Compound & Space group & Functional & Cell volume per atom [Å^3/atom] \\
\hline
CuBS3 & Cc & DFT-r2SCAN & 16.5 \\
NiMnCl$_4$ & P2/m & DFT-PBE & 25.1 \\
RbY2CuSe4 & Cmcm & DFT-r2SCAN & 26.4 \\
SrMn$_4$Bi$_5$ & P$\bar{6}$m2 & DFT-r2SCAN & 26.9 \\